Calculated properties

ordered Zr0.5Ti0.5N in #12, under uniaxial strain of -4.5% in the [100] direction / MS2 / density of states N(E) averaged over approximately E_F ± 0.2 eV 0.368 states/eV per atom
ordered Cs0.5Li0.5O4Br0.5Cl0.5 in #160 / MACE-MPA-0+D3(BJ) (machine-learned potential) / elastic modulus C44 6.47 GPa / ν_H 0.352 / polycrystalline longitudinal elastic wave velocity v_l 2.764 km s⁻¹ / S-wave velocity of the polycrystalline material 1.321 km s⁻¹ / θ_D from the mean sound velocity 171.7 K